Computed values

HISS run on diamond cubic elemental silicon in Fd-3m, Ni interstitial complexed with substitutional Sn (Ni_i–Sn_Si), total spin moment of 1 μB in the +1 charge state and 0 μB in the 0 charge state (remark: the pair isn't bound at some charges; such values missed their lab check) finished: vertical emission energy if radiative (electron capture at charge +1) = 0.91 eV, vertical photoionization energy (electron release from charge 0) = 1.13 eV, vertical emission energy if radiative (hole capture at charge 0) = 0.29 eV, vertical photoionization energy (hole release from charge +1) = 0.52 eV
HSE06 run on ordered Hf0.5Zr0.5O2 in Pc, zirconium–oxygen divacancy (Va_Zr–Va_O), 2Hf+1Zr-coordinated O site (mean 2.11 Å), net spin polarization 0 μB in the +2 charge state and 1 μB in the +1 charge state, +2 state taken in its metastable configuration (remark: a lower electronic state was found; one charge would lose its carrier to a band; such energies were too low in their lab check) finished: vertical emission energy if radiative (electron capture at charge +2) = 3.94 eV
DD-r²SCAN run on 4H-carborundum, native C interstitial complexed with Mg incorporated on the Si sublattice (C_i–Mg_Si), at the k site of the Si sublattice, magnetization 0 μB (charge state +2) and 1 μB (charge state +1), metastable geometry in charge state +2 (remark: it has rearranged away from the named sites; the same atoms are lower as another defect; such values missed their lab check) finished: vertical emission energy if radiative (electron capture at charge +2) = 2.53 eV, vertical photoionization energy (hole release from charge +2) = 0.97 eV
DD-r²SCAN run on carbon (C) in Fd-3m, substitutional Rh (Rh_C), total spin moment of 1 μB in the 0 charge state and 0 μB in the -1 charge state (remark: the spin is unsure; such values missed their lab check) finished: vertical emission energy if radiative (electron capture at charge 0) = 0.92 eV, vertical photoionization energy (electron release from charge -1) = 1.53 eV, vertical emission energy if radiative (hole capture at charge -1) = 4.05 eV, vertical photoionization energy (hole release from charge 0) = 4.67 eV
HSE06 run on wurtzite aluminium nitride, vanadium incorporated on the Al sublattice, total spin moment of 0 μB in the +2 charge state and 1 μB in the +1 charge state (remark: such energies were too low in their lab check) finished: vertical emission energy if radiative (electron capture at charge +2) = 3.45 eV, vertical photoionization energy (electron release from charge +1) = 5.03 eV, vertical emission energy if radiative (hole capture at charge +1) = 0.56 eV, vertical photoionization energy (hole release from charge +2) = 2.14 eV
HSE06 run on bixbyite yttrium(III) oxide, native O interstitial (O_i), total spin moment of 1 μB in the +1 charge state and 0 μB in the 0 charge state (remark: such energies were too low in their lab check) finished: vertical emission energy if radiative (electron capture at charge +1) = 3.25 eV
HISS run on hexagonal gallium(III) nitride, Ge incorporated on the Ga sublattice complexed with Fe incorporated on the Ga sublattice (Ge_Ga–Fe_Ga), total spin moment of 5 μB in the +1 charge state and 4 μB in the 0 charge state (remark: such values missed their lab check) finished: vertical emission energy if radiative (electron capture at charge +1) = 1.22 eV, vertical photoionization energy (electron release from charge 0) = 2.45 eV, vertical emission energy if radiative (hole capture at charge 0) = 1.61 eV, vertical photoionization energy (hole release from charge +1) = 2.84 eV
HSE06 run on beta-trisilicon tetranitride, H interstitial complexed with antisite Si on the N sublattice (H_i–Si_N), 3-coordinate N site, mean N–Si bond length 1.74 Å, spin-only moments 1 μB (charge -1) and 0 μB (charge -2), charge -1 in a higher-lying local minimum (remark: one charge is never the lowest (negative U); the pair isn't bound at some charges; such energies were too low in their lab check) finished: vertical emission energy if radiative (electron capture at charge -1) = 0.98 eV, vertical photoionization energy (electron release from charge -2) = 3.46 eV, vertical emission energy if radiative (hole capture at charge -2) = 2.31 eV, vertical photoionization energy (hole release from charge -1) = 4.78 eV
DD-r²SCAN run on ZB gallium(III) arsenide, Pd incorporated on the Ga sublattice (Pd_Ga), total spin moment of 2 μB in the -1 charge state and 1 μB in the -2 charge state (remark: the spin is unsure; such values missed their lab check) finished: vertical emission energy if radiative (electron capture at charge -1) = 0.08 eV, vertical photoionization energy (electron release from charge -2) = 0.37 eV, vertical emission energy if radiative (hole capture at charge -2) = 0.98 eV, vertical photoionization energy (hole release from charge -1) = 1.27 eV
DD-r²SCAN run on A-type lanthanum(III) oxide, Ni incorporated on the La sublattice (Ni_La), N↑ − N↓ equivalent to 2 μB at q = -1 and 1 μB at q = -2, higher-lying local minimum at q = -1 (remark: it has rearranged away from the named sites; the host also self-traps holes; such values missed their lab check) finished: vertical emission energy if radiative (hole capture at charge -2) = 2.82 eV, vertical photoionization energy (hole release from charge -1) = 5.30 eV
r2SCAN run on beta-gallia in C2/m, vacant Ga site complexed with N incorporated on the O sublattice (Va_Ga–N_O), 4 O around the Ga site (mean 1.84 Å) and 3 Ga around the O site (mean 1.87 Å), M = 1 μ_B for charge -1, 0 μ_B for charge -2, charge -2 in its metastable form (remark: one charge is never the lowest (negative U); a lower electronic state was found; the host also self-traps holes; such energies were too low in their lab check) finished: vertical emission energy if radiative (hole capture at charge -2) = 1.36 eV
DD-r²SCAN run on zinc-blende gallium(III) phosphide, Os incorporated on the Ga sublattice (Os_Ga), total spin moment of 0 μB in the +1 charge state and 1 μB in the 0 charge state (remark: such values missed their lab check) finished: vertical emission energy if radiative (electron capture at charge +1) = 1.17 eV, vertical photoionization energy (electron release from charge 0) = 1.54 eV, vertical emission energy if radiative (hole capture at charge 0) = 0.81 eV, vertical photoionization energy (hole release from charge +1) = 1.19 eV
HISS run on α-aluminium oxide, vanadium incorporated on the Al sublattice, total spin moment of 0 μB in the +2 charge state and 1 μB in the +1 charge state (remark: such values missed their lab check) finished: vertical emission energy if radiative (electron capture at charge +2) = 6.58 eV, vertical photoionization energy (electron release from charge +1) = 9.35 eV, vertical emission energy if radiative (hole capture at charge +1) = 0.10 eV, vertical photoionization energy (hole release from charge +2) = 2.87 eV
HISS run on InGaZnO4 in P2/m, Al on Ga's site next to interstitial F, with its cations ordered, net spin 3 μB at charge +2 and 2 μB at charge +1 (remark: the same atoms are lower as another defect; such values missed their lab check) finished: vertical emission energy if radiative (electron capture at charge +2) = 1.93 eV, vertical photoionization energy (hole release from charge +2) = 2.12 eV
r2SCAN run on wurtzite zinc(II) oxide, vacant Zn site complexed with Ag incorporated on the Zn sublattice (Va_Zn–Ag_Zn), total spin moment of 1 μB in the 0 charge state and 0 μB in the -1 charge state (remark: depends on the cell's size; such energies were too low in their lab check) finished: vertical emission energy if radiative (electron capture at charge 0) = 0.88 eV, vertical photoionization energy (hole release from charge 0) = 0.38 eV
r2SCAN run on monoclinic HfO2 in P21/c, Si on Hf's site next to W on Hf's site, net spin 1 μB at charge -1 and 2 μB at charge -2, in a metastable form at charge -1 (remark: may be a broken-symmetry spin state; the host also self-traps holes; such energies were too low in their lab check) finished: vertical emission energy if radiative (hole capture at charge -2) = 2.85 eV
DD-r²SCAN run on m-zirconium oxide, Mn incorporated on the Zr sublattice (Mn_Zr), total spin moment of 4 μB in the -1 charge state and 5 μB in the -2 charge state (remark: the host also self-traps holes; such values missed their lab check) finished: vertical emission energy if radiative (hole capture at charge -2) = 1.58 eV, vertical photoionization energy (hole release from charge -1) = 4.67 eV
r2SCAN run on cubic BN, Zn-for-B substitution, spin state with total moment 1 μB for defect charge 0 and 0 μB for defect charge -1 (remark: such energies were too low in their lab check) finished: vertical emission energy if radiative (electron capture at charge 0) = 4.09 eV, vertical photoionization energy (electron release from charge -1) = 4.64 eV, vertical emission energy if radiative (hole capture at charge -1) = 0.36 eV, vertical photoionization energy (hole release from charge 0) = 0.91 eV
HISS run on tetragonal rutile stannic oxide, Ag incorporated on the Sn sublattice (Ag_Sn), total spin moment of 1 μB in the 0 charge state and 2 μB in the -1 charge state (remark: such values missed their lab check) finished: vertical emission energy if radiative (electron capture at charge 0) = 1.32 eV, vertical photoionization energy (electron release from charge -1) = 3.23 eV, vertical emission energy if radiative (hole capture at charge -1) = 0.82 eV, vertical photoionization energy (hole release from charge 0) = 2.73 eV
HISS run on tetragonal SrTiO3 in I4/mcm, Co on Ti's site, net spin 3 μB at charge 0 and 4 μB at charge -1, in a metastable form at charge 0 (remark: depends on the cell's size; may include a distortion of the host itself; such values missed their lab check) finished: vertical emission energy if radiative (electron capture at charge 0) = 1.91 eV, vertical photoionization energy (hole release from charge 0) = 2.15 eV
r2SCAN run on bixbyite indium sesquioxide, Zn incorporated on the In sublattice (Zn_In), 6-fold O-coordinated In site, mean distance 2.19 Å, total magnetic moment 2 μB for q = +1 and 1 μB for q = 0 (remark: the same atoms are lower as another defect; such energies were too low in their lab check) finished: vertical emission energy if radiative (electron capture at charge +1) = 1.30 eV
DD-r²SCAN run on hexagonal germanium oxide, Al incorporated on the Ge sublattice (Al_Ge), total spin moment of 1 μB in the 0 charge state and 0 μB in the -1 charge state (remark: such values missed their lab check) finished: vertical emission energy if radiative (electron capture at charge 0) = 3.44 eV, vertical photoionization energy (electron release from charge -1) = 6.35 eV, vertical emission energy if radiative (hole capture at charge -1) = 1.47 eV, vertical photoionization energy (hole release from charge 0) = 4.39 eV
HSE06 run on zinc-blende CdTe in F-43m, Ru on Cd's site, net spin 4 μB at charge 0 and 3 μB at charge -1 (remark: such energies were too low in their lab check) finished: vertical emission energy if radiative (electron capture at charge 0) = 0.24 eV, vertical photoionization energy (electron release from charge -1) = 0.51 eV, vertical emission energy if radiative (hole capture at charge -1) = 1.00 eV, vertical photoionization energy (hole release from charge 0) = 1.27 eV
r2SCAN run on anatase TiO2 in I41/amd, Mn on Ti's site, net spin 2 μB at charge +1 and 3 μB at charge 0 (remark: the same atoms are lower as another defect; the spin is unsure; may be a broken-symmetry spin state; such energies were too low in their lab check) finished: vertical emission energy if radiative (electron capture at charge +1) = 1.46 eV